Calculated properties

B solute at a symmetric Σ11 (332)/[1-10] tilt boundary in BCC W, interstitial, 4.25 solute atoms per nm² by LAK + Landauer transport (remark: the same calculation in r2SCAN missed its lab check on pure metals' clean boundaries; the functionals differ widely on the added resistance; may not be converged) -> segregation-induced change in GB specific resistance -0.13 fΩ m², areal resistance 2.10 fΩ m², mean electron reflectance 60.6 %, Landauer conductance per unit cross-sectional area 0.2886 ×10¹⁵ S/m²
Ru-doped Σ9 (221)[1-10] symmetric tilt grain boundary in fcc Ir, substituting for Ir, 4.51 solute atoms per nm² by r2SCAN + Landauer transport (remark: this method missed its lab check on pure metals' clean boundaries; may not be converged) -> segregation-induced change in GB specific resistance 0.052 fΩ m², areal resistance 0.686 fΩ m², mean electron reflectance 57.3 %, Landauer conductance per unit cross-sectional area 0.8352 ×10¹⁵ S/m²
Mg at the Σ11 (113)[1-10] STGB of Rh (fcc), substituting for Rh, 1.19 solute atoms per nm² by PBEsol + Landauer transport (remark: the same calculation in r2SCAN missed its lab check on pure metals' clean boundaries; may not be converged) -> segregation-induced change in GB specific resistance 0.067 fΩ m², areal resistance 0.268 fΩ m², mean electron reflectance 38.7 %, Landauer conductance per unit cross-sectional area 1.441 ×10¹⁵ S/m²
Ti at the Σ17 (410)[001] symmetric tilt grain boundary in fcc Cu, substituting for Cu, 3.79 solute atoms per nm² by r2SCAN + Landauer transport (remark: this method missed its lab check on pure metals' clean boundaries; may not be converged) -> segregation-induced change in GB specific resistance 0.288 fΩ m², areal resistance 0.417 fΩ m², mean electron reflectance 32.2 %, Landauer conductance per unit cross-sectional area 0.7706 ×10¹⁵ S/m²